First-principles data

Task: estimate the r2SCAN+rVV10//rev-vdW-DF2 result for MoCp(CO) adsorbed on Mo(111) (remark: the same calculation in rev-vdW-DF2 missed its lab check).
Answer: formation energy ΔE<sub>f</sub> with respect to solid molybdenum and gaseous CH<sub>4</sub>, H<sub>2</sub>O and H<sub>2</sub> 5.22 eV

Task: estimate the HSE06 on r2SCAN geometries result for an O atom (bonded to 2 In and 1 Zn; 3.92 Å from the defect) at interstitial H (charge -1; as a hydroxyl; nearest metals Ga at 2.3 Å, In at 2.6 Å, Zn at 3.0 Å, Ga at 3.1 Å and In at 3.1 Å) in amorphous InGaZnO<sub>4</sub> with a low mass density of 4.75 g cm⁻³ (remark: such values missed their lab check; a learned potential made the glass; metals trap two of the electrons, and in HSE06 such forms are almost never as stable as charge +1).
Answer: ¹⁷O quadrupolar coupling constant C_Q 5.07 MHz

Q: What does HSE06 hybrid DFT give for Sn on Si's site next to interstitial Fe in diamond cubic Si (space group Fd-3m) (charge +1, spin 3/2, about C2v symmetry)?
A: The net spin magnetization summed over all Fe sites is 2.77 electrons, the net spin magnetization summed over all Si sites is 0.18 electrons and the net spin magnetization summed over all Sn sites is 0.04 electrons.

Q: What does r2SCAN+rVV10//rev-vdW-DF2 give for cyclo[CH(SiCl3)CHCHCHCH] adsorbed on Si-terminated PtSi(011) (axes b < a < c) (remark: the same calculation in rev-vdW-DF2 missed its lab check on binding energies)?
A: The adsorption Gibbs free energy ΔG<sub>ads</sub>(T, p) at T = 200 °C and p = 10 Pa, harmonic approximation is -1.00 eV, the adsorption Gibbs free energy ΔG<sub>ads</sub>(T, p) at T = 300 °C and p = 10 Pa, harmonic approximation is -0.69 eV and the adsorption Gibbs free energy ΔG<sub>ads</sub>(T, p) at T = 400 °C and p = 10 Pa, harmonic approximation is -0.38 eV.

Q: What does r2SCAN+rVV10 give for one CO2 molecule in SiO<sub>2</sub> (amorphous, ordinary density, from bond switching) (energetically preferred site in one glass model, centered 2.85 Å from the nearest atom of the unperturbed network, closest approach C–O at 2.87 Å, guest at rest) (remark: the glass is a bond-switching model)?
A: The highest harmonic normal-mode frequency of the gas species with the glass network fixed is 2400 cm⁻¹, the 2nd highest harmonic frequency from the guest-only partial Hessian is 1350 cm⁻¹, the 3rd largest harmonic wavenumber of the guest species with the host immobilized is 640 cm⁻¹, the 4th highest harmonic eigenfrequency of the guest with the glass immobilised is 630 cm⁻¹, the 5th highest harmonic eigenfrequency of the guest with the glass immobilised is 130 cm⁻¹ and the 6th highest harmonic eigenfrequency of the guest with the glass immobilised is 90 cm⁻¹.

Task: estimate the PBE0-D4//rev-vdW-DF2 result for crystalline Ga(C<sub>5</sub>H<sub>11</sub>N)Cl<sub>3</sub> (C<sub>5</sub>H<sub>11</sub>N SMILES: C<sub>1</sub>CCNCC<sub>1</sub>) (molecular crystal, space group P-1, Z = 2 in the primitive cell) (remark: the same calculation in rev-vdW-DF2 missed its lab check on differences between like compounds; melting and decomposition are ignored; this method overstates metal-organics' vapor pressures, on average over tenfold).
Answer: log₁₀[p<sub>vap</sub>(25 °C)/Pa] -3.8, log₁₀[p<sub>vap</sub>(125 °C)/Pa] 0.9, log₁₀[p<sub>vap</sub>(175 °C)/Pa] 2.5, log₁₀[p<sub>vap</sub>(225 °C)/Pa] 3.7 and temperature at which the vapour pressure of the solid reaches 1 Torr 435 K

Task: estimate the r2SCAN+rVV10 result for a wurtzite GaN(0001) film sandwiched between two Al(111) electrodes under short-circuit boundary conditions (8 cation planes thick, fcc Al strained to fit the film, single domain) (remark: not checked against measurements; an electrode reconstructed; an interface reacted; sensitive to the k-mesh).
Answer: internal electric field along the film normal (positive along the polarization) 1.0 MV/cm

Task: estimate the HSE06 hybrid DFT result for a Hf-for-Mo substitution (Hf<sub>Mo</sub>) in 2H-MoSe<sub>2</sub> (space group P6<sub>3</sub>/mmc) (remark: spin-orbit coupling matters here, and is left out; less sure for a partly filled d or f shell; a lower state may be missing).
Answer: trap level E<sub>t</sub> − E<sub>v</sub> (0/-) 0.26 eV and trap depth E<sub>c</sub> − E<sub>t</sub> (0/-) 1.16 eV